First-principles data

RPBE//rev-vdW-DF2 gives an adlayer of CHC on Al/Sc-terminated Al3Sc(111) (1.16 nm² cell) (remark: not checked against measurements; the surface itself rearranges; lies above a mixture of thinner and denser layers in rev-vdW-DF2) a mean formation energy per adsorbate (5.2 per nm², against CH4(g) and H2(g)) of 3.86 eV and a mean formation energy per adsorbate (8.6 per nm², against CH4(g) and H2(g)) of 4.24 eV.
HSE06 on r²SCAN geometries gives an O atom (bonded to 1 In, 2 Ga and 1 Zn; 3.12 Å from the defect) at an O vacancy holding one H (charge +1; as H on metal; the missing O was bonded to 1 In, 1 Ga and 2 Zn; nearest metals Zn at 1.7 Å, Zn at 1.9 Å, Ga at 2.2 Å, In at 2.5 Å and Zn at 3.1 Å) in low-density a-InGaZnO$_{4}$ model with ρ = 4.75 g·cm⁻³ (remark: such values missed their lab check; a learned potential made the glass) a quadrupole coupling C_Q of ¹⁷O of -3.59 MHz.
r²SCAN ΔSCF gives a Ge$_{Si}$-C$_{Si}$ pair in alpha-quartz silicon dioxide (charge 0, atom: Ge with 4 O at 1.74 to 1.77 Å, part of the defect) (remark: such values missed their lab check) a core-level Ge 2p binding-energy shift (relative to Ge on Si's site at charge 0) of 0.15 eV, an initial-state part of the Ge 2p shift (relative to Ge on Si's site at charge 0) of 0.21 eV and a final-state (screening) part of the Ge 2p shift (relative to Ge on Si's site at charge 0) of -0.06 eV.
LAK on r²SCAN geometries predicts that an O atom (bonded to 4 In; 3.55 Å from the defect) at interstitial H (charge +1; as a hydroxyl; nearest metals Ga at 2.4 Å, In at 2.5 Å, Ga at 2.5 Å, In at 2.6 Å and In at 3.3 Å) in amorphous indium-gallium oxide (3:1 In:Ga) (remark: such values missed their lab check; a learned potential made the glass) has a quadrupole coupling C_Q of ¹⁷O of 2.26 MHz.
r²SCAN-D4//ωB97X-D3(BJ) gives gaseous MoO2⁻ (quartet, anion of: molybdenum dioxide) (remark: the doublet is spin-contaminated, so the true gap may differ much) an electronic energy of the doublet relative to the quartet of 0.28 eV.
ωB97M-V//ωB97X-D3(BJ) gives the gas-phase bond fission of TaOI$_{2}$ yielding TaI$_{2}$ + O (remark: not checked against measurements; a ground state's spin is unsure) a bond dissociation energy at 0 K of 8.10 eV.
ωB97M-V/C-PCM//B3LYP-D4 gives the breaking of the Zr-O bond in a cluster model of ZrO$_{2}$, Zr(OH)$_{3}$-OZr(OH)$_{3}$, on reaction with Cl⁻ in the aqueous phase (3 additional explicit waters, etchant concentration 1 mol/L, via initial coordination of the entering group to the metal) (remark: this method missed its lab check; the change with temperature is unreliable; the metal has fewer neighbors than in many solids, so may react far more easily than its film; the metal may hold too few waters; ωB97M-V's barriers on metals are below measured ones; forms with a further bridge, which can be much lower, were left out) a log10 of the Eyring rate per bond in s⁻¹ (80 °C, 1 mol/L of etchant) of 3.7.
r²SCAN+rVV10 gives the reaction Ru(dmbd)(CO)3 → Ru(dmbd)(CO)2* + CO* (Ru(dmbd)(CO)3 = tricarbonyl(2,3-dimethylbutadiene)ruthenium) at a full inhibitor layer of butanal (bound by butanal → C4H7O* + ½ H2; 3.8 per nm²) on bare Ru(0001) (1.57 nm² cell) (remark: not checked against measurements; an unconfirmed saddle; the inhibitors move aside, over an unknown barrier; the top may be a constrained point on the way into the layer) a transition-state energy (relative to the separated reactants) of 0.65 eV and an activation barrier (from the adsorbed state) of 1.26 eV.
r²SCAN gives H interstitial close to the Si(001)/Si$_{4}$O$_{5}$N$_{2}$ interface (1.3 Å into the Si from interface 1, bonded to 1 Si at charge +1, bonded to 1 Si at charge -1, Fermi level at the VBM of Si, against H2 molecules) (remark: one site in one model; includes a wider rearrangement of the stack; its depth differs with its charge; not checked against measurements) a formation energy (charge +1) of 0.13 eV.
RPBE + transition-state theory with r²SCAN vibrations gives the Al vacancy on Al/Au-terminated fluorite AuAl2(110) (ideal cut) (remark: the same calculation in r2SCAN missed its lab check on pure metals' adatoms; this ideal face wouldn't be stable in equilibrium) a log10 of the defect's own diffusion coefficient in cm²/s at 300 °C (along [-110]) of -5.2, a log10 of the surface mass-transport diffusivity δD in cm³/s at 100 °C (along [-110], stoichiometric crystal) of -20.6, a log10 of the surface mass-transport diffusivity δD in cm³/s at 300 °C (along [-110], stoichiometric crystal) of -17.1 and a log10 of the surface mass-transport diffusivity δD in cm³/s at 400 °C (along [-110], stoichiometric crystal) of -16.1.
GGA-PBEsol predicts that half-Heusler MgPtSb (F$\bar{4}$3m, no. 216) (remark: not checked against measurements) has an electron-phonon coupling constant λ of 0.391, a transport electron-phonon coupling constant λ_tr of 0.388 and a logarithmic average phonon energy ω_log of 11.6 meV.
LAK on r²SCAN geometries gives a Zn atom (bonded to 4 O; 2.61 Å from the defect) at interstitial H (charge +1; as a hydroxyl; nearest metals Zn at 2.6 Å, Zn at 2.6 Å, In at 2.6 Å, Zn at 2.8 Å and Zn at 2.8 Å) in amorphous phase of In-Ga-Zn-O with 5:1:6 cation stoichiometry (remark: such values missed their lab check; a learned potential made the glass; includes a lasting rearrangement of the glass) a quadrupole coupling C_Q of ⁶⁷Zn of -20.4 MHz.
harmonic transition-state theory on RPBE//rev-vdW-DF2 gives the elementary step Mo(C$_{6}$H$_{6}$)$_{2}$* + * → Mo(C$_{6}$H$_{6}$)* + C$_{6}$H$_{6}$* on Mo(110) (remark: the path may rise further; only an estimate, as no saddle converged) a log10 of the forward rate constant in s⁻¹ (200 °C) of 11.3, a log10 of the forward rate constant in s⁻¹ (300 °C) of 11.4, a log10 of the forward rate constant in s⁻¹ (400 °C) of 11.5, a log10 of the backward rate constant in s⁻¹ (300 °C, per site at unit coverages) of -9.9 and a log10 of the reaction probability per collision from the gas (300 °C) of -3.1.
RPBE//r²SCAN+rVV10 predicts that the ligand transfer F* + Al(CH3)3 → CH3* + AlF(CH3)2, which hands CH3 to a top Zn atom (originally bonded to 4 F and 1 O) on fluorinated hexagonal wurtzite (P6_3mc) ZnO(10$\bar{1}$0) with 11.9 F/nm² (1.34 nm² supercell) (remark: r2SCAN+rVV10 missed its lab check on barriers; a higher saddle may lie on the way; a lower path may exist; the saddle may be that of another motion; the surface is metastable, as it has a lower form) has an activation barrier (from the adsorbed state) of -0.07 eV, a transition-state energy (relative to the separated reactants) of -0.03 eV, a reverse barrier (from the adsorbed products) of 0.70 eV and an overall barrier (largest rise from any state to a later one, desorption included) of 0.37 eV.
DD-PBE0 predicts that interstitial H in a non-crystalline In-Ga-Zn mixed oxide (In:Ga:Zn = 1:1:2 by moles of metal) (N = 162 atoms, sample 3) (remark: a learned potential made the glass; not checked against measurements) has a transition level below conduction band (+1/-1, between each charge's most stable site, counting only the hydride at -1) of -0.53 eV and a transition level below conduction band (+1/-1, between each charge's most stable site) of -0.34 eV.
HSE predicts that a N$_{O}$-N$_{O}$ pair in monoclinic gallia (charge +1, spin 1/2, on the O site with 3 Ga at a mean 1.87 Å and the O site with 3 Ga at a mean 1.87 Å, about C2h symmetry, nucleus: N with 1 N at 1.37 Å and 3 Ga at 1.97 to 2.30 Å, part of the defect and with the most spin, mean of 2 alike) (remark: this charge is never the stable one) has a principal ¹⁴N hyperfine value (smallest in size) of -3.48 MHz, a principal ¹⁴N hyperfine value (middle in size) of -4.48 MHz, a principal ¹⁴N hyperfine value (largest in size) of 56.5 MHz and a core-polarization part of the isotropic ¹⁴N hyperfine coupling of -19.7 MHz.
DFT-LDA predicts that P42/nmc-phase Hf$_{0.5}$Zr$_{0.5}$O$_{2}$ whose cation sites are 6.25% Sb and whose O sites are 1.56% vacant, the vacancies compensating the dopant (σ = 0, single SQS configuration, Hf$_{15}$Zr$_{15}$Sb$_{2}$O$_{63}$) (remark: the same calculation in r2SCAN+rVV10 missed its lab check; the tetragonal cell is distorted, and is tetragonal only on average) has a mean static permittivity (at fixed strain) of 35.3, a lowest principal static permittivity (at fixed strain) of 23.7, a middle principal static permittivity (at fixed strain) of 38.5 and a highest principal static permittivity (at fixed strain) of 43.9.
ωB97X-D3(BJ) predicts that the first-order saddle point on the gas-phase protolysis pathway from Rh(CH$_{2}$CHCH$_{2}$)(CO)$_{2}$ + HI to RhI(CO)$_{2}$ + CH$_{3}$CHCH$_{2}$ (step 2 of the 2-step singlet mechanism) has a H-C distance (bond that the reaction forms) of 1.65 Å and a H-C Mayer bond order (bond that the reaction forms) of 0.29.
r²SCAN-D4//ωB97X-D3(BJ) predicts that the gas-phase bond fission of CrBr$_{2}$ yielding CrBr + Br (remark: not checked against measurements) has a bond dissociation energy at 0 K of 3.24 eV.
rev-vdW-DF2 predicts that the band of the twist of CH2 bonded to C and N (mixed with the rock of CH3 bonded to C; the lower in wavenumber of 2 such; 2 modes per cell) at the reacting site after the step O-H* + Hf(NEtMe)4 → O-Hf(NEtMe)3* + HNEtMe on Ge(100)-(2×1) surface made up of H–Ge–Ge–OH dimers with all OH groups on one side of the row (1.3 nm² surface cell) (remark: the product may have lower forms) has a harmonic wavenumber (intensity-weighted mean) of 1249 cm-1.
ωB97M-V/SMD//B3LYP-D4 predicts that the aqueous cleavage of the Si-Si bond of Si(OSiH3)(SiH3)2-SiH3 (a cluster model of silicon under its native oxide) by water (associative pathway in pure water, 3 extra explicit H2O) (remark: this method missed its lab check; a lower path may exist) has a gas-phase electronic part of the Gibbs energy barrier at 25 °C of 120.4 kJ/mol, a continuum solvation part of the Gibbs energy barrier at 25 °C of -62.5 kJ/mol, a zero-point part of the Gibbs energy barrier at 25 °C of 2.0 kJ/mol, a thermal enthalpy part of the Gibbs energy barrier at 25 °C of -1.9 kJ/mol and an entropic (-TΔS) part of the Gibbs energy barrier at 25 °C of 49.3 kJ/mol.
ωB97M-V//ωB97X-D3(BJ) predicts that the gas-phase dissociation GeCl4(PMe3)⁺ (in loosely held pieces) → GeCl3(PMe3) + Cl⁺ (remark: not checked against measurements) has a dissociation energy at 0 K of 8.78 eV.
HSE gives B on Si's site next to Ga on Si's site in diamond cubic Si (Fd-3m) (charge -1, spin 1/2, about C3v symmetry, nucleus: Si with 4 Si at 2.36 to 2.37 Å, 6.08 Å from the atom with the most spin, mean of 3 alike) (remark: probably depends on the cell's size; the isotropic part lacks core polarization) an isotropic ²⁹Si hyperfine coupling a of -5.49 MHz and an axial ²⁹Si hyperfine coupling b (A∥ = a + 2b) of -3.38 MHz.
r²SCAN+rVV10 predicts that Al(111) slab, initially bare, with S surface coverage of 7.3 atoms per square nanometre (0.83 nm² supercell) (remark: a rebuilt layer, which a real surface needn't reach; from a provisional projection) has a mean ICOHP of the intact back bonds to Al before the modification (surface Al bonded to 1 S of the added atoms) of -1.90 eV and a mean ICOHP of the intact back bonds to Al after the modification (surface Al bonded to 1 S of the added atoms) of -1.87 eV.